amorphous InGaZnO4, 11 O atoms (those within 4 Å of the defect) at an O vacancy (charge 0; the missing O was bonded to 2 In and 2 Zn; nearest metals In at 1.7 Å, Zn at 1.8 Å, In at 2.4 Å, Ga at 3.0 Å and Zn at 3.5 Å) by r2SCAN (remark: not checked against measurements; a learned potential made the glass; includes a lasting rearrangement of the glass) → mean initial-state O 1s binding-energy shift (relative to the same atoms without the defect) -0.17 eV